{"formula": "monoclinic wolframite-type CuWO4", "sg": "P2/c", "case": "Y substituting for W, 1 in 4", "xc": "HSE", "remark": "not the ground state; doubtful", "theoretical widest gap near the Fermi level [eV]": 1.215, "experiment": "undoped CuWO4 (P-1): band gap 2.25 eV"}
{"formula": "HfZrCN", "sg": "P3m1", "xc": "PET-OMat-S (machine-learned potential)", "elastic constant C44 [GPa]": 119.0, "Poisson's ratio (Hill average)": 0.248, "longitudinal speed of sound in a polycrystal [km/s]": 6.463, "transverse speed of sound in a polycrystal [km/s]": 3.739, "elastic Debye temperature [K]": 534.0}
{"formula": "Nb₃N", "sg": "Pnma", "case": "Hf_Nb (14-fold site), 1-in-24 replacement", "xc": "N12", "remark": "doubtful: it includes the strain energy of another functional's geometry", "substitution energy [eV]": -0.37}
{"formula": "SrIrZnGa", "sg": "R3m", "case": "neutral V_Sr, 32-atom supercell, elemental reference states", "xc": "r²SCAN", "defect formation energy [eV]": 2.86}
{"formula": "chalcopyrite CuAlS₂", "sg": "I4̄2d", "case": "Mo_Cu, 1-in-8 replacement", "xc": "DFT-LDA", "remark": "doubtful: it includes the strain energy of another functional's geometry", "substitution energy [eV]": 4.14}
{"formula": "NbPtS2Se2", "sg": "Pm", "case": "sheet, 1 layer", "xc": "optB88-vdW", "density of states within about 0.2 eV of the Fermi level [states/eV per atom]": 0.598}
{"formula": "WPt5Cu4", "sg": "P4/mmm", "case": "(110) surface, 5.9 Å film", "xc": "PET-OMat-S (machine-learned potential)", "surface energy [J/m2]": 1.99}
{"formula": "Sr₃IrN₃(0001) surface", "sg": "P6₃/m", "case": "film thickness 5.2 Å", "xc": "GGA-PBEsol", "density of states within about 0.2 eV of the Fermi level [states/eV per atom]": 1.006}
{"formula": "CuGe₃As₄", "sg": "Pmn2₁", "case": "Sb_As (site 1 of 3), 1-in-16 replacement", "xc": "DFT-LDA", "density of states within about 0.4 eV of the Fermi level [states/eV per atom]": 0.288}
{"formula": "Mg₂CdHgSe₄(010) surface", "sg": "Cm", "case": "film thickness 4.3 Å", "xc": "HISS+SOC", "theoretical band gap [eV]": 3.36}
{"formula": "HfPtPdCu", "sg": "I4̄m2", "xc": "SOGGA", "remark": "doubtful: it includes the strain energy of another functional's geometry", "energy of formation [eV/atom]": -0.77}
{"formula": "K₂Hg₂AsSb(112̄0) surface", "sg": "P3m1", "case": "film thickness 4.7 Å", "xc": "HSE", "electron affinity [eV]": 2.17}
{"formula": "SrCaPd2O6", "sg": "Amm2", "xc": "r²SCAN", "density [g/cm³]": 6.143, "mean distance to the nearest neighbour [Å]": 2.093, "lattice constant a [Å]": 7.511, "lattice constant b [Å]": 3.139, "lattice constant c [Å]": 10.01, "mean distance from Ca to its 8 nearest neighbours [Å]": 2.449}
{"formula": "Hf₃Te₂", "sg": "I4/mmm", "case": "Ti_Hf (10-fold site), doped with 6.67% titanium", "xc": "HSE06+D3(BJ)", "density of states within about 0.4 eV of the Fermi level [states/eV per atom]": 0.396}
{"formula": "GaAl₃As₂Sb₂", "sg": "R3m", "case": "neutral Sb_As (next to 4 Al), 32-atom supercell, elemental reference states", "xc": "GGA-PBEsol", "defect formation energy [eV]": 0.55}
{"formula": "V₅Se₄", "sg": "I4/m", "case": "Hf_V (12-fold site), 1-in-15 replacement", "xc": "PBEsol+DMFT", "largest lasting moment of a d shell in the paramagnet [μB]": 0.363, "largest instantaneous moment of a d shell [μB]": 1.907}
{"formula": "TaNb4Se2S2", "sg": "C2/m", "case": "Br substituting for S, 1 in 6", "xc": "r²SCAN", "substitution energy [eV]": 2.19}
{"formula": "ordered ZrSe₀.₂₅S₁.₇₅", "sg": "R3m", "xc": "HSE", "mean electron mass [m_e]": 0.33}
{"formula": "Co3Si2Ge", "sg": "P-3m1", "xc": "HSE", "theoretical band gap [eV]": 0.00}
{"formula": "In3GaPSb3", "sg": "R3m", "case": "(11-20) surface, 6.6 Å film", "xc": "r²SCAN", "electron affinity [eV]": 4.42}
{"formula": "NaTl₂AlF₆", "sg": "Fm3̄m", "case": "Zn_Tl, 1-in-8 replacement", "xc": "PET-OMat-S+D3(BJ) (machine-learned potential)", "substitution energy [eV]": 2.36}
{"formula": "Ru₃Ir(100) surface", "sg": "Pmmn", "case": "film thickness 6.4 Å", "xc": "r²SCAN", "work function [eV]": 5.23}
{"formula": "Ba2CaS3", "sg": "Immm", "case": "(100) surface, 4.3 Å film", "xc": "HSE", "mean distance to the nearest neighbour [Å]": 2.815, "distance between the film's outermost nuclei [Å]": 4.668, "shortest distance between two atoms [Å]": 2.690}
{"formula": "Zn3SSe2", "sg": "Cc", "case": "(010) surface, 5.9 Å film", "xc": "HSE", "surface energy [J/m2]": 0.44}